Calculated properties

Y2CoCrO6 in R-3, No. 148 by DFT (r2SCAN) -> magnetic moment 0.7 Bohr magnetons per atom
VSn2TaO8 in Immm, No. 71 by r2SCAN+rVV10 -> magnetic moment 0.2 Bohr magnetons per atom
FeIr2Al3 in P4/mmm by DFT-PBEsol -> magnetic moment 0.0 Bohr magnetons per atom
Sr3CuPtO6 in C2/c, No. 15 by DFT-PBEsol -> magnetic moment 0.1 Bohr magnetons per atom
C14 ZrMn2, spins ferromagnetic by DFT-PBEsol -> magnetic moment 0.3 Bohr magnetons per atom
Mn2GeBr6 in P-31m, No. 162 by rev-vdW-DF2 -> magnetic moment 1.1 Bohr magnetons per atom
HfCr2C2 in R-3m, No. 166, on the lattice of HfW2C2 by DFT-PBEsol -> magnetic moment 0.5 Bohr magnetons per atom
MnPdNi in C2/m, No. 12, at 2.5 GPa by DFT-PBEsol -> magnetic moment 1.5 Bohr magnetons per atom
Ru2Ni4CoCu in C222, on the lattice of Ru2Ir4CoCu by hybrid DFT (HSE06) -> magnetic moment 1.2 Bohr magnetons per atom
BaVO3 in Pm-3m by DFT (LDA) -> magnetic moment 0.0 Bohr magnetons per atom
Co9AgCu2 in P-1, No. 2 by DFT-PBEsol -> magnetic moment 1.2 Bohr magnetons per atom
Zr4Ir2Co in R-3m, No. 166, at 8 GPa by DFT-PBEsol -> magnetic moment 0.1 Bohr magnetons per atom